Computed values

MoS2–WS2 bilayer stacked AbA–BaB with the upper WS2 layer rotated in plane by 180°, registry given bottom first, anions in caps, strained to a shared lattice constant a, symmetric dual-gate FET doping, electronic T = 300 K, frozen ions by rev-vdW-DF2 (remark: not checked against measurements) → proportion of carriers residing in layer 1 from the bottom for a total sheet electron density of 0.3×10¹³ cm⁻² 0.89, proportion of carriers residing in layer 2 from the bottom for a total sheet electron density of 0.3×10¹³ cm⁻² 0.11, proportion of carriers residing in layer 1 from the bottom for a total sheet electron density of 1×10¹³ cm⁻² 0.84, proportion of carriers residing in layer 2 from the bottom for a total sheet electron density of 1×10¹³ cm⁻² 0.16, proportion of carriers residing in layer 1 from the bottom for a total sheet electron density of 3×10¹³ cm⁻² 0.74, proportion of carriers residing in layer 2 from the bottom for a total sheet electron density of 3×10¹³ cm⁻² 0.26
4-layer stack of H-MoTe2 in AbA BcB CaC AbA stacking, notation starts at the bottom, capitals mark anions, charge added by symmetric dual gating, carriers thermalized at 300 K, structure kept fixed by rev-vdW-DF2 (remark: not checked against measurements) → proportion of carriers residing in layer 1 from the bottom for a total sheet electron density of 0.3×10¹³ cm⁻² 0.33, proportion of carriers residing in layer 2 from the bottom for a total sheet electron density of 0.3×10¹³ cm⁻² 0.41, proportion of carriers residing in layer 3 from the bottom for a total sheet electron density of 0.3×10¹³ cm⁻² 0.21, proportion of carriers residing in layer 4 from the bottom for a total sheet electron density of 0.3×10¹³ cm⁻² 0.05, proportion of carriers residing in layer 1 from the bottom for a total sheet electron density of 1×10¹³ cm⁻² 0.33, proportion of carriers residing in layer 2 from the bottom for a total sheet electron density of 1×10¹³ cm⁻² 0.39
bilayer MoSSe with the Se–Se interface (S–Mo–Se/Se–Mo–S) and AbA BcB stacking, notation starts at the bottom, capitals mark anions, charge added by symmetric dual gating, carriers thermalized at 300 K, structure kept fixed by LDA (remark: not checked against measurements) → proportion of carriers residing in layer 1 from the bottom for a total sheet electron density of 0.3×10¹³ cm⁻² 0.57, proportion of carriers residing in layer 2 from the bottom for a total sheet electron density of 0.3×10¹³ cm⁻² 0.43, proportion of carriers residing in layer 1 from the bottom for a total sheet electron density of 1×10¹³ cm⁻² 0.57, proportion of carriers residing in layer 2 from the bottom for a total sheet electron density of 1×10¹³ cm⁻² 0.43, proportion of carriers residing in layer 1 from the bottom for a total sheet electron density of 3×10¹³ cm⁻² 0.56, proportion of carriers residing in layer 2 from the bottom for a total sheet electron density of 3×10¹³ cm⁻² 0.44
antiparallel-stacked ZrSe2 bilayer in the AbC AcB configuration, notation starts at the bottom, capitals mark anions, charge added by symmetric dual gating, carriers thermalized at 300 K, structure kept fixed by LDA (remark: not checked against measurements) → proportion of carriers residing in layer 1 from the bottom for a total sheet electron density of 0.3×10¹³ cm⁻² 0.05, proportion of carriers residing in layer 2 from the bottom for a total sheet electron density of 0.3×10¹³ cm⁻² 0.95, proportion of carriers residing in layer 1 from the bottom for a total sheet electron density of 1×10¹³ cm⁻² 0.13, proportion of carriers residing in layer 2 from the bottom for a total sheet electron density of 1×10¹³ cm⁻² 0.87, proportion of carriers residing in layer 1 from the bottom for a total sheet electron density of 3×10¹³ cm⁻² 0.31, proportion of carriers residing in layer 2 from the bottom for a total sheet electron density of 3×10¹³ cm⁻² 0.69
AbA-CbC-stacked antiparallel bilayer with MoSe2 on top of WSe2, registry given bottom first, anions in caps, strained to a shared lattice constant a, symmetric dual-gate FET doping, electronic T = 300 K, frozen ions by r²SCAN+rVV10 (remark: not checked against measurements) → proportion of carriers residing in layer 1 from the bottom for a total sheet electron density of 0.3×10¹³ cm⁻² 0.01, proportion of carriers residing in layer 2 from the bottom for a total sheet electron density of 0.3×10¹³ cm⁻² 0.99, proportion of carriers residing in layer 1 from the bottom for a total sheet electron density of 1×10¹³ cm⁻² 0.03, proportion of carriers residing in layer 2 from the bottom for a total sheet electron density of 1×10¹³ cm⁻² 0.97, proportion of carriers residing in layer 1 from the bottom for a total sheet electron density of 3×10¹³ cm⁻² 0.17, proportion of carriers residing in layer 2 from the bottom for a total sheet electron density of 3×10¹³ cm⁻² 0.83
antiparallel-stacked SnSe2 bilayer in the AbC AcB configuration, notation starts at the bottom, capitals mark anions, charge added by symmetric dual gating, carriers thermalized at 300 K, structure kept fixed by rev-vdW-DF2 with spin-orbit coupling (remark: not checked against measurements) → proportion of carriers residing in layer 1 from the bottom for a total sheet electron density of 0.3×10¹³ cm⁻² 0.34, proportion of carriers residing in layer 2 from the bottom for a total sheet electron density of 0.3×10¹³ cm⁻² 0.66, proportion of carriers residing in layer 1 from the bottom for a total sheet electron density of 1×10¹³ cm⁻² 0.35, proportion of carriers residing in layer 2 from the bottom for a total sheet electron density of 1×10¹³ cm⁻² 0.65, proportion of carriers residing in layer 1 from the bottom for a total sheet electron density of 3×10¹³ cm⁻² 0.37, proportion of carriers residing in layer 2 from the bottom for a total sheet electron density of 3×10¹³ cm⁻² 0.63
4-layer MoS2 with AbA BcB CaC AbA stacking, notation starts at the bottom, capitals mark anions, charge added by symmetric dual gating, carriers thermalized at 300 K, structure kept fixed by r²SCAN+rVV10 (remark: not checked against measurements) → proportion of carriers residing in layer 1 from the bottom for a total sheet electron density of 0.3×10¹³ cm⁻² 0.65, proportion of carriers residing in layer 2 from the bottom for a total sheet electron density of 0.3×10¹³ cm⁻² 0.23, proportion of carriers residing in layer 3 from the bottom for a total sheet electron density of 0.3×10¹³ cm⁻² 0.09, proportion of carriers residing in layer 4 from the bottom for a total sheet electron density of 0.3×10¹³ cm⁻² 0.03, proportion of carriers residing in layer 1 from the bottom for a total sheet electron density of 1×10¹³ cm⁻² 0.52, proportion of carriers residing in layer 2 from the bottom for a total sheet electron density of 1×10¹³ cm⁻² 0.21
a parallel bilayer of GaSe in AbbA BccB stacking, sites lettered from the bottom, anions in capitals, doped by two symmetric gates, carriers at 300 K, atoms held fixed by r²SCAN+rVV10 (remark: not checked against measurements) → proportion of carriers residing in layer 1 from the bottom for a total sheet electron density of 0.3×10¹³ cm⁻² 0.52, proportion of carriers residing in layer 2 from the bottom for a total sheet electron density of 0.3×10¹³ cm⁻² 0.48, proportion of carriers residing in layer 1 from the bottom for a total sheet electron density of 1×10¹³ cm⁻² 0.52, proportion of carriers residing in layer 2 from the bottom for a total sheet electron density of 1×10¹³ cm⁻² 0.48, proportion of carriers residing in layer 1 from the bottom for a total sheet electron density of 3×10¹³ cm⁻² 0.51, proportion of carriers residing in layer 2 from the bottom for a total sheet electron density of 3×10¹³ cm⁻² 0.49
a parallel bilayer of InSe in AbbA BccB stacking, sites lettered from the bottom, anions in capitals, doped by two symmetric gates, carriers at 300 K, atoms held fixed by r²SCAN+rVV10 (remark: not checked against measurements) → proportion of carriers residing in layer 1 from the bottom for a total sheet electron density of 0.3×10¹³ cm⁻² 0.49, proportion of carriers residing in layer 2 from the bottom for a total sheet electron density of 0.3×10¹³ cm⁻² 0.51, proportion of carriers residing in layer 1 from the bottom for a total sheet electron density of 1×10¹³ cm⁻² 0.49, proportion of carriers residing in layer 2 from the bottom for a total sheet electron density of 1×10¹³ cm⁻² 0.51, proportion of carriers residing in layer 1 from the bottom for a total sheet electron density of 3×10¹³ cm⁻² 0.49, proportion of carriers residing in layer 2 from the bottom for a total sheet electron density of 3×10¹³ cm⁻² 0.51
parallel-aligned van der Waals bilayer of MoSi2N4 with an AbBcBbA bottom layer and a BcCaCcB top layer, notation starts at the bottom, capitals mark anions, charge added by symmetric dual gating, carriers thermalized at 300 K, structure kept fixed by r²SCAN+rVV10 (remark: not checked against measurements) → proportion of carriers residing in layer 1 from the bottom for a total sheet electron density of 0.3×10¹³ cm⁻² 0.06, proportion of carriers residing in layer 2 from the bottom for a total sheet electron density of 0.3×10¹³ cm⁻² 0.94, proportion of carriers residing in layer 1 from the bottom for a total sheet electron density of 1×10¹³ cm⁻² 0.27, proportion of carriers residing in layer 2 from the bottom for a total sheet electron density of 1×10¹³ cm⁻² 0.73, proportion of carriers residing in layer 1 from the bottom for a total sheet electron density of 3×10¹³ cm⁻² 0.41, proportion of carriers residing in layer 2 from the bottom for a total sheet electron density of 3×10¹³ cm⁻² 0.59